Computed values

intermetallic CoCu5Sn6 (11-20) in #148, 7.0 Å slab / DFT (PBEsol) / calculated bandgap: 0.00 eV
intermetallic V2MoCr (110) in #225, 8.4 Å slab / MS0 / calculated bandgap: 0.00 eV